1. MgZrPdGa in F-43m: rev-vdW-DF2 formation energy -0.58 eV per atom
2. PdMgF<sub>6</sub> in Fm-3m: HSE formation energy -2.20 eV per atom
3. Ga<sub>2</sub>In<sub>4</sub>N<sub>5</sub>As in P3m1: r²SCAN formation energy -0.06 eV per atom
4. Hg<sub>2</sub>MgSe<sub>3</sub> in P6<sub>3</sub>mc: OFR2 formation energy -0.57 eV per atom
5. CaAuP in P63/mmc: r²SCAN formation energy -1.01 eV per atom
6. MoBaSe<sub>4</sub> in I4<sub>1</sub>/a: GGA-PBEsol formation energy -0.77 eV per atom
7. Cd<sub>2</sub>CuMgSe<sub>4</sub> in I-42m: HSE formation energy -0.68 eV per atom
8. ScY<sub>2</sub>Al in P4/mmm: PET-MAD-S 1.6 (machine-learned potential) (remark: doubtful: it relaxed to a cell whose proportions differ from the given one's by over 8%) formation energy -0.20 eV per atom
9. BeCs<sub>2</sub>O<sub>2</sub> in I4/mmm: MACE-MPA-0 (machine-learned potential) formation energy -1.82 eV per atom
10. Al<sub>3</sub>Rh<sub>2</sub>Mo in P4/mmm: SCAN (remark: doubtful: it includes the strain energy of another functional's geometry) formation energy -0.90 eV per atom
11. CaMg2Ag3 in P4/mmm: HSE formation energy -0.21 eV per atom
12. Pb4CoCuAg2N2 in I4/mmm: r²SCAN formation energy 0.35 eV per atom